DFT results

r2SCAN+rVV10 gives the (101̄2) BaAgSb surface (P6₃/mmc) (outermost layer AgSb, subsurface 2 Ba, from the bulk band edges) an EA of 2.93 eV.

HSE06 predicts that the (102) Al₄CON₂ surface (I4̄2m) (outermost layer Al₄CON₂, subsurface Al₄CON₂, from the bulk band edges) has an EA of 3.04 eV.

HSE06 predicts that the (011) surface of CaSi2O5 (P-1) (ending in Si over O, from the bulk band edges) has an EA of 0.81 eV.

r2SCAN gives the (110) surface of ThO2 (Fm-3m) (ending in ThO2 over ThO2, from the bulk band edges) an EA of 0.11 eV.

HSE06 gives the (001) tetragonal Rb₂KScF₆ surface (outermost layer F, subsurface 2 Rb, from the bulk band edges) an EA of -0.33 eV.

HSE06 gives the (0001) MoS₂ surface (P6₃/mmc) (outermost layer S, subsurface Mo, from the bulk band edges) an EA of 4.21 eV. As measured, MoS2 (P63/mmc) has an electron affinity of 4 eV.

r2SCAN+rVV10 predicts that the (112) TlCl₂ surface (I4₁/a) (outermost layer Cl, subsurface 2 Cl, from the bulk band edges) has an EA of 5.18 eV.

r2SCAN gives the (001) Ag₂Ga₂TeS₃ surface (C2) (outermost layer Ag, subsurface Te, from the bulk band edges) an EA of 4.14 eV.